Formula & System & Functional & Remark & Log10 of the desorption rate constant in s⁻¹ (200 °C) & Log10 of the desorption rate constant in s⁻¹ (300 °C) & Log10 of the desorption rate constant in s⁻¹ (400 °C) \\
\hline
atomic Cl adsorbed on Ni/Si-terminated NiSi(010) (axes b < a < c) & - & detailed balance with unit sticking on RPBE//rev-vdW-DF2 & the same calculation in rev-vdW-DF2 missed its lab check on binding energies & -19.3 & -13.5 & -9.4 \\
SiH$_3$N(CH$_3$)$_2$/Mo(321) adsorption system & - & detailed balance with unit sticking on optB88-vdW//rev-vdW-DF2 & the same calculation in rev-vdW-DF2 missed its lab check on binding energies; some starts fell apart, so it may be short-lived & -10.9 & -5.7 & -2.1 \\
Al(CH$_3$CH(CH$_2$)CH$_3$)2Br(ads) on aluminum/scandium-terminated Al$_3$Sc(111) & - & detailed balance with unit sticking on optB88-vdW//rev-vdW-DF2 & the same calculation in rev-vdW-DF2 missed its lab check on binding energies & -2.4 & 1.3 & 3.9 \\
CH$_3$/Rh(211) adsorption system & - & detailed balance with unit sticking on r2SCAN+rVV10//rev-vdW-DF2 & the same calculation in rev-vdW-DF2 missed its lab check on binding energies; the slab's lower magnetic state isn't used & -8.5 & -4.2 & -1.2 \\
Si$_2$H$_6$ adsorbate on the Si termination of TiSi(210) (axis convention b < c < a) & - & detailed balance with unit sticking on optB88-vdW//rev-vdW-DF2 & the same calculation in rev-vdW-DF2 missed its lab check on binding energies; an adsorbate has partly split & -0.3 & 2.8 & 5.0 \\
Si$_2$Cl$_6$* on Si-terminated PtSi(011) (setting with b < a < c) & - & detailed balance with unit sticking on rev-vdW-DF2 & this method missed its lab check on binding energies & 12.1 & 12.9 & 13.4 \\
WO$_2$/W(110) adsorption system & - & detailed balance with unit sticking on r2SCAN+rVV10//rev-vdW-DF2 & the same calculation in rev-vdW-DF2 missed its lab check on binding energies & -54.9 & -42.2 & -33.3 \\
AlH(CH$_3$)Cl adsorbate on Al-terminated γ-TiAl (110) & - & detailed balance with unit sticking on r2SCAN+rVV10//rev-vdW-DF2 & the same calculation in rev-vdW-DF2 missed its lab check on binding energies; the slab's lower magnetic state isn't used & -2.9 & 0.6 & 3.1 \\
CH$_3$CCH(ads) on Si-terminated MoSi$_2$(112), tetragonal phase & - & detailed balance with unit sticking on RPBE//rev-vdW-DF2 & the same calculation in rev-vdW-DF2 missed its lab check on binding energies & 5.2 & 7.4 & 9.0 \\
Ti(N(CH3)2)4 adsorbed on Si/Ti-terminated C54-TiSi2(131) (axes a < b < c) & - & detailed balance with unit sticking on optB88-vdW//rev-vdW-DF2 & the same calculation in rev-vdW-DF2 missed its lab check on binding energies; some starts fell apart, so it may be short-lived & -5.4 & -0.2 & 3.4 \\
RuOF/Ru(0001) adsorption system & - & detailed balance with unit sticking on RPBE//rev-vdW-DF2 & the same calculation in rev-vdW-DF2 missed its lab check on binding energies & -23.5 & -16.4 & -11.4 \\
CH$_3$CCH adsorbed on the (10$\bar{1}$2) facet of NbSi$_2$ with Si as the terminating layer & - & detailed balance with unit sticking on rev-vdW-DF2 & this method missed its lab check on binding energies & -8.7 & -4.1 & -0.9 \\
AlI$_3$ on the Al/Ni-terminated (110) surface of NiAl & - & detailed balance with unit sticking on optB88-vdW//rev-vdW-DF2 & the same calculation in rev-vdW-DF2 missed its lab check on binding energies & -4.2 & -0.6 & 1.9 \\
CH3 adsorbed on Co/Si-terminated CoSi2(110) & - & detailed balance with unit sticking on r2SCAN+rVV10//rev-vdW-DF2 & the same calculation in rev-vdW-DF2 missed its lab check on binding energies & -6.0 & -2.1 & 0.6 \\
Co(CH2CHCH2)(CO)3 adsorbed on Al/Co-terminated CoAl(110) & - & detailed balance with unit sticking on optB88-vdW//rev-vdW-DF2 & the same calculation in rev-vdW-DF2 missed its lab check on binding energies & 12.0 & 13.0 & 13.7 \\
Cu(Me-amd) adsorbed on Al-terminated θ-CuAl2(001) & Me-amd: N,N'-dimethylacetamidinate & detailed balance with unit sticking on rev-vdW-DF2 & this method missed its lab check on binding energies; some starts fell apart, so it may be short-lived & -26.4 & -18.4 & -12.8 \\
C2H4 adsorbed on Ir(211) & - & detailed balance with unit sticking on rev-vdW-DF2 & this method missed its lab check on binding energies & -4.3 & -0.7 & 1.8 \\
CH$_3$F/Cu(111) adsorption system & - & detailed balance with unit sticking on rev-vdW-DF2 & this method missed its lab check on binding energies & 12.6 & 12.7 & 12.8 \\
AlH(N(CH3)2)2 adsorbed on Al/Rh-terminated RhAl(110) & - & detailed balance with unit sticking on optB88-vdW//rev-vdW-DF2 & the same calculation in rev-vdW-DF2 missed its lab check on binding energies & -15.3 & -9.3 & -5.1 \\
CH2NH adsorbed on N/Ti-terminated TiN(100) & - & detailed balance with unit sticking on RPBE//rev-vdW-DF2 & the same calculation in rev-vdW-DF2 missed its lab check on binding energies & 12.1 & 12.7 & 13.2 \\
CH3NCH2 adsorbed on Si-terminated IrSi(011) (axes b < a < c) & - & detailed balance with unit sticking on rev-vdW-DF2 & this method missed its lab check on binding energies & 0.0 & 3.0 & 5.1 \\
SiH$_3$N(CH$_3$)$_2$ adsorbed on Ni-terminated δ-Ni$_2$Si(100) (axes b < a < c) & - & detailed balance with unit sticking on RPBE//rev-vdW-DF2 & the same calculation in rev-vdW-DF2 missed its lab check on binding energies; some starts fell apart, so it may be short-lived & 7.2 & 9.2 & 10.6 \\
HBr adsorbed on the (110) facet of Mo$_3$Si with Si as the terminating layer & - & detailed balance with unit sticking on r2SCAN+rVV10//rev-vdW-DF2 & the same calculation in rev-vdW-DF2 missed its lab check on binding energies; some starts fell apart, so it may be short-lived & 10.9 & 11.5 & 11.9 \\
Ti(CH$_3$CH(CH$_3$)O)4 adsorbate on the Al-terminated Al$_3$Ti(110) slab & - & detailed balance with unit sticking on rev-vdW-DF2 & this method missed its lab check on binding energies & -10.1 & -4.3 & -0.2 \\
Ni(CH2CHCH2)Cp adsorbed on Si-terminated NiSi2(111) & - & detailed balance with unit sticking on optB88-vdW//rev-vdW-DF2 & the same calculation in rev-vdW-DF2 missed its lab check on binding energies & -0.7 & 2.6 & 4.8 \\
PH3 adsorbed on Ru/Si-terminated CsCl-type RuSi(110) & - & detailed balance with unit sticking on optB88-vdW//rev-vdW-DF2 & the same calculation in rev-vdW-DF2 missed its lab check on binding energies; some starts fell apart, so it may be short-lived & 1.7 & 4.0 & 5.7 \\
SiI$_2$ on the Co/Si-terminated (100) surface of CoSi & - & detailed balance with unit sticking on optB88-vdW//rev-vdW-DF2 & the same calculation in rev-vdW-DF2 missed its lab check on binding energies; some starts fell apart, so it may be short-lived & -18.2 & -12.1 & -7.8 \\
RuO2 adsorbed on Al-terminated RuAl(100) & - & detailed balance with unit sticking on rev-vdW-DF2 & this method missed its lab check on binding energies & -48.9 & -37.4 & -29.3 \\
CH$_3$CH(CH$_3$)CH$_3$ adsorbed on the N-terminated (10$\bar{1}$1) surface of ε-TaN & - & detailed balance with unit sticking on rev-vdW-DF2 & this method missed its lab check on binding energies & 9.2 & 10.3 & 11.1 \\